DFT results

When Ba2GeO4 (orthorhombic, Pnma) is measured, the refractive index is 1.83 (at 589 nm, least principal value). Within r2SCAN shifted to the HSE06 gap, Ba₂GeO₄ (space group P2₁/c) is found to have a n_∞ of 1.83, a high-frequency dielectric constant ε_∞ of 3.34, an index of refraction n for 589 nm light of 1.85, an optical birefringence (λ → ∞) of 0.036, a birefringence at 589 nm of 0.038 and an Abbe number V_d of 46.
C₈H₁₆Mn₃N₆O₁₆ (space group P1̄) was studied in r2SCAN+U+rVV10 shifted to the HSE06 gap, where its n_∞ equals 1.65, its high-frequency dielectric constant ε_∞ equals 2.72, its index of refraction n for 589 nm light equals 1.67, its optical birefringence (λ → ∞) equals 0.280, its birefringence at 589 nm equals 0.299 and its Abbe number V_d equals 35.
Within r2SCAN shifted to the HSE06 gap, K₂Na₂F₅ (space group C2/m) is found to have a n_∞ of 1.59, a high-frequency dielectric constant ε_∞ of 2.52, an index of refraction n for 589 nm light of 1.79, an optical birefringence (λ → ∞) of 0.609, a birefringence at 589 nm of 1.034 and an E_onset (direct absorption, α = 1/μm) of 2.64 eV.
Within r2SCAN shifted to the HSE06 gap, Pb₂Tb₂O₇ (space group Fd3̄m) (remark: 4f levels left out) is found to have a n_∞ of 2.17, a high-frequency dielectric constant ε_∞ of 4.69, an index of refraction n for 589 nm light of 2.26, an E_onset (direct absorption, α = 1/μm) of 3.00 eV, a computed absorption edge offset above E_g of 0.71 eV and an E_onset (direct absorption, α = 10/μm) of 3.52 eV.